HSE06 run on Sr₃Ti₂O₆ (space group I4/mmm, tetragonal) finished: enthalpy of formation = -2.96 eV per atom